Simulation summary

Crystal; Space group; Case; Functional; Result
monoclinic Al₃GaSb₄; Cc; -; r²SCAN; "lattice constant a 8.727 Å; lattice constant b 17.44 Å; lattice constant c 7.551 Å"
tetragonal CoGa₅; I4/mcm; Al_Ga center (2-fold site), 1 out of 20; GGA-PBEsol; density of states within about 0.4 eV of the Fermi level 0.386 states/eV per atom
RbH2SeI; Pmma; S substituting for I, 1 in 8; r2SCAN+D3(BJ); "net spin moment of the cell 1 μB; largest spin moment on one atom 0.112 μB"
rhombohedral barium metasilicate; R3̄m; -; r²SCAN; hole mass (harmonic mean over directions) 1.899 m_e
Al₃IrLa; -; thin (100)-oriented layer, thickness ~9 Å, In replacing the outermost Al atoms; rVV10; work function 4.09 eV
monoclinic GaLaSe₂; Pm; Te_Se center (next to 1 Ga), dopant: Te, 8.33%; HSE; "computed widest gap near the Fermi level 0.993 eV; computed gap between filled and empty levels 0.993 eV"
orthorhombic AgInSrZn₂(100); Imm2; 8.6 Å thick film; BEEF-vdW; density of states within about 0.2 eV of the Fermi level 0.587 states/eV per atom
orthorhombic Al₅AsP₂Sb₂; Imm2; -; GGA-PBEsol; volume 24.2 Å³ per atom
Zr2Ni2GaSb; Fdd2; -; r²SCAN; "lattice constant a 8.489 Å; lattice constant b 8.497 Å; lattice constant c 11.98 Å"
tetragonal iron disilicide(110); P4/mmm; 5.7 Å thick film; HSE; density of states within about 0.2 eV of the Fermi level 0.488 states/eV per atom
hexagonal Mg₅Sr; P6/mmm; Hᵢ⁰ center, 72-site supercell; v2-sregTM; density of states within about 0.4 eV of the Fermi level 0.564 states/eV per atom
rhombohedral N₄TiVZr₂(112̄0); R3m; 6.2 Å thick film; GGA-PBEsol; density of states within about 0.2 eV of the Fermi level 0.555 states/eV per atom
orthorhombic LaMg₂N₄Nb; Pmn2₁; Ba_La center, 1 out of 4; DD-RSH-CAM; "computed widest gap near the Fermi level 2.562 eV; computed gap between filled and empty levels 0.879 eV; net spin moment of the cell 1 μB; largest spin moment on one atom 0.322 μB"
tetragonal AuK₅O₂Te; P4/mmm; -; GGA-PBEsol; computed band gap 1.40 eV
tetragonal Pt₉SbY₂; P4/mmm; Sn_Sb center, 1 out of 4; r²SCAN; density of states within about 0.4 eV of the Fermi level 0.481 states/eV per atom
MgPbSSe; P2/m; -; WC; computed band gap 0.61 eV